DFT results

Formula, Symmetry, System, Method, Remark, Result
CaPd3S4, "Pm-3n, no. 223", "nitrogen-on-sulfur substitution (NS), 1 out of 16", SOGGA, "doubtful: the moment doesn't fit the electron count, so bands are partly filled on this k-mesh", M_tot per cell 0.852 Bohr magnetons; highest spin moment of any atom 0.322 Bohr magnetons
MoPt7N16, P-1, far pair, LDA, "doubtful: the moment doesn't fit the electron count, so bands are partly filled on this k-mesh", M_tot per cell 4.378 Bohr magnetons; highest spin moment of any atom 1.723 Bohr magnetons
NiSe2, -, "bromine-on-selenium substitution (BrSe) in a sheet, 5.56% Br doping", LDA, -, M_tot per cell 0.999 Bohr magnetons; highest spin moment of any atom 0.182 Bohr magnetons
MoVTe4, P-3m1, "neutral Te vacancy (site 4 of 4), 36-atom cell", r²SCAN, "doubtful: the moment doesn't fit the electron count, so bands are partly filled on this k-mesh", M_tot per cell 8.108 Bohr magnetons; highest spin moment of any atom 1.268 Bohr magnetons
MgTiCu4, P4/mmm, "neutral Mg-on-Ti antisite, 24-atom cell", r²SCAN, doubtful, M_tot per cell 1.394 Bohr magnetons
ZnTiN2, "I-42d, no. 122", "neutral titanium-site vacancy (VTi), 40 atoms/cell", r2SCAN+rVV10, -, M_tot per cell 4 Bohr magnetons; highest spin moment of any atom 0.637 Bohr magnetons
Co2B2O5, "P-1, no. 2", "cadmium-on-cobalt substitution (CdCo) (site 2 of 2), 1 out of 8", AK13, -, M_tot per cell 21 Bohr magnetons; highest spin moment of any atom 2.760 Bohr magnetons
Sc3VO6, "R-3, no. 148", "zirconium-on-scandium substitution (Zr_Sc), 16.7% Zr doping", AM05, -, M_tot per cell 5 Bohr magnetons; highest spin moment of any atom 2.267 Bohr magnetons
Th2NAsO, "P3m1, no. 156", "neutral thorium-site vacancy (VTh) (next to 3 N and 1 O), 30 atoms/cell", GGA-PBEsol, doubtful, M_tot per cell 0.242 Bohr magnetons; highest spin moment of any atom 0.025 Bohr magnetons
YCu2BiO2Se2, "P4mm, no. 99", "phosphorus-on-selenium substitution (PSe) (site 1 of 2), 1 out of 8", optB88-vdW, doubtful, M_tot per cell 0.332 Bohr magnetons; highest spin moment of any atom 0.047 Bohr magnetons
Ta4N5, "I4/m, no. 87", "iron-on-tantalum substitution (FeTa), 1 out of 16", HISS, -, M_tot per cell 3.736 Bohr magnetons; highest spin moment of any atom 3.461 Bohr magnetons
AgCuAsO4, "I-4, no. 82", "neutral copper-on-silver antisite (CuAg), 28 atoms/cell", r²SCAN, -, M_tot per cell 4 Bohr magnetons; highest spin moment of any atom 0.628 Bohr magnetons
In7FeP8, "P-4m2, no. 115", well-separated dopants, r²SCAN, -, M_tot per cell 10 Bohr magnetons; highest spin moment of any atom 3.616 Bohr magnetons
In3PAsSb, P-4m2, "neutral In-on-As antisite, 24-atom cell", GGA-PBEsol, doubtful, M_tot per cell 0.222 Bohr magnetons; highest spin moment of any atom 0.030 Bohr magnetons
La3NbO7, "Cmcm, no. 63", "calcium-on-lanthanum substitution (CaLa) (4-fold site), 16.7% Ca doping", AM05, -, M_tot per cell 0.998 Bohr magnetons; highest spin moment of any atom 0.113 Bohr magnetons
Mg7CoGe6O21, "R-3, no. 148", middle impurity pair, r²SCAN, -, M_tot per cell 10 Bohr magnetons; highest spin moment of any atom 3.229 Bohr magnetons; pair interaction energy (negative = attractive) -0.005 eV
Mg2CuGaSe4, "I-42m, no. 121", "chlorine-on-selenium substitution (ClSe), 1 out of 20", vdW-DF-cx, -, M_tot per cell 0.926 Bohr magnetons; highest spin moment of any atom 0.357 Bohr magnetons
CsGeO6I, "P312, no. 149", "neutral lithium interstitial defect (Li_i), 27 atoms/cell", r2SCAN+rVV10, -, M_tot per cell 1 Bohr magnetons; highest spin moment of any atom 0.138 Bohr magnetons
MgHfNi2Bi2, "Fdd2, no. 43", "neutral hafnium self-interstitial (Hf_i), 24 atoms/cell", LDA, doubtful, M_tot per cell 0.001 Bohr magnetons; highest spin moment of any atom 0.000 Bohr magnetons
ZnTiNb2O8, "P2, no. 3", "neutral titanium-on-niobium antisite (TiNb) (4-fold site), 24 atoms/cell", GGA-PBEsol, -, M_tot per cell 1 Bohr magnetons
Co2Pt2Ni3, "R3m, no. 160", "copper-on-nickel substitution (CuNi) (site 2 of 3), 8.33% Cu doping", GGA-PBEsol, "doubtful: differences from other cells or methods may come from unequal k-meshes, smearings or other settings", M_tot per cell 22.8 Bohr magnetons
CsCrSe2, "R-3m, no. 166", "chlorine-on-selenium substitution (ClSe), 1 out of 14", GGA-PBEsol, -, M_tot per cell 22 Bohr magnetons; highest spin moment of any atom 3.179 Bohr magnetons
La2Sn2O7, Fd-3m, "Ba substituting for La, 1 in 8", SCAN+rVV10, "doubtful: the moment doesn't fit the electron count, so bands are partly filled on this k-mesh", M_tot per cell 0.732 Bohr magnetons; highest spin moment of any atom 0.062 Bohr magnetons
Zn3GaAlN4, "Cc, no. 9", "neutral gallium-site vacancy (VGa), 36 atoms/cell", Hartree-Fock, -, M_tot per cell 3 Bohr magnetons; highest spin moment of any atom 0.766 Bohr magnetons